Calculated properties

Q: What does r²SCAN shifted to the HSE06 gap give for orthorhombic Na$_{2}$NpO$_{4}$ (space group Pbam, no. 55)?
A: The onset of direct absorption at 1 per μm is 4.26 eV, the theoretical onset above band gap is 0.83 eV, the onset of direct absorption at 10 per μm is 4.73 eV, the direct absorption at 589 nm is 0.00 per μm and the efficiency of an ideal solar cell 0.5 μm thick by direct absorption is 0.2 %.

Task: estimate the r²SCAN shifted to the HSE06 gap result for orthorhombic Ba$_{2}$NpO$_{3}$N (space group Immm, no. 71).
Answer: onset of direct absorption at 1 per μm 3.27 eV, theoretical onset above band gap 0.67 eV, onset of direct absorption at 10 per μm 4.86 eV, direct absorption at 589 nm 0.00 per μm and efficiency of an ideal solar cell 0.5 μm thick by direct absorption 2.0 %

Q: What does r²SCAN+rVV10 shifted to the HSE06 gap give for UTl₂Cl₅F (space group Cm)?
A: The onset of direct absorption at 1 per μm is 3.44 eV, the theoretical onset above band gap is 0.07 eV, the onset of direct absorption at 10 per μm is 5.92 eV, the direct absorption at 589 nm is 0.00 per μm and the efficiency of an ideal solar cell 0.5 μm thick by direct absorption is 0.7 %.

Task: estimate the r²SCAN+rVV10 shifted to the HSE06 gap result for monoclinic C$_{8}$H$_{7}$BrO$_{2}$ (space group P2$_{1}$, no. 4).
Answer: onset of direct absorption at 1 per μm 4.05 eV, theoretical onset above band gap 0.29 eV, onset of direct absorption at 10 per μm 4.06 eV, direct absorption at 589 nm 0.00 per μm and efficiency of an ideal solar cell 0.5 μm thick by direct absorption 0.0 %

Task: estimate the r²SCAN shifted to the HSE06 gap result for AgCuAlF6 (space group P-31c).
Answer: onset of direct absorption at 1 per μm 3.30 eV, theoretical onset above band gap 0.05 eV, onset of direct absorption at 10 per μm 3.44 eV, direct absorption at 589 nm 0.00 per μm and efficiency of an ideal solar cell 0.5 μm thick by direct absorption 2.1 %

Q: What does r²SCAN+rVV10 shifted to the HSE06 gap give for monoclinic RbLiMgBr$_{4}$ (space group P2$_{1}$/m, no. 11)?
A: The onset of direct absorption at 1 per μm is 5.35 eV, the theoretical onset above band gap is 0.22 eV, the onset of direct absorption at 10 per μm is 6.39 eV, the direct absorption at 589 nm is 0.00 per μm and the efficiency of an ideal solar cell 0.5 μm thick by direct absorption is 0.0 %.

Task: estimate the r²SCAN shifted to the HSE06 gap result for tetragonal CsCoC$_{4}$O$_{4}$ (space group I$\bar{4}$, no. 82).
Answer: onset of direct absorption at 1 per μm 5.26 eV, theoretical onset above band gap 0.20 eV, onset of direct absorption at 10 per μm 5.34 eV, direct absorption at 589 nm 0.00 per μm and efficiency of an ideal solar cell 0.5 μm thick by direct absorption 0.0 %

Task: estimate the r²SCAN shifted to the HSE06 gap result for triclinic Ba$_{2}$Zn$_{7}$F$_{18}$ (space group P$\bar{1}$, no. 2).
Answer: onset of direct absorption at 1 per μm 7.62 eV, theoretical onset above band gap 0.88 eV, onset of direct absorption at 10 per μm 8.43 eV, direct absorption at 589 nm 0.00 per μm and efficiency of an ideal solar cell 0.5 μm thick by direct absorption 0.0 %